When the (001) surface of α-cristobalite BeF2 [P41212] (9.9 Å film) is calculated with DFT-LDA, the EA is 3.0 eV.
We ran GGA-PBEsol on a neutral missing O atom (V_O) (next to 1 Mg and 2 Si) in a sheet of MgSnSi₂O₆ (30-atom host supercell) (remark: doubtful) and found that its EA is 1.1 eV.
We ran HSE06@PBE on an ordered Ge₀.₅Si₀.₅O₂(010) slab [Pc] (7.1-Å-thick slab) and found that its EA is 4.3 eV.
When a Rb₂TlBr₃(100) slab [Immm] (9.5-Å-thick slab) is calculated with GGA-PBEsol, the EA is 1.5 eV.
We ran HSEsol on a silver indium sulfide(100) slab [Pna2₁] (14.0-Å-thick slab) and found that its EA is 4.7 eV.
We ran GGA-PBEsol on a Be₂Y₂SiO₇(100) slab [P-42₁m] (10.9-Å-thick slab) and found that its EA is 1.6 eV.
We ran GGA-PBEsol on an AgZn₂GaS₄(100) slab [I-42m] (13.7-Å-thick slab) and found that its EA is 4.8 eV.
We ran GAM on a 2D form of ordered Hf₀.₂₅Zr₀.₇₅Se₂ [R-3m] (2 ML) and found that its EA is 5.0 eV.
When the (110) surface of Rb2ReBr6 [Fm-3m] (11.1 Å film) is calculated with r2SCAN meta-GGA (remark: not the ground state), the EA is 4.5 eV.
We ran sX-LDA on a beta-sodium borohydride(001) slab [P4₂/nmc] (11.6-Å-thick slab) and found that its EA is 1.1 eV.
We ran PBEsol+D3(BJ) on a sheet of Ga6Te5Se [Cm] (1 layer) (remark: doubtful) and found that its EA is 3.4 eV.
When the (010) surface of CdSnAsSb [Cc] (13.4 Å film) is calculated with HSEsol, the EA is 4.2 eV.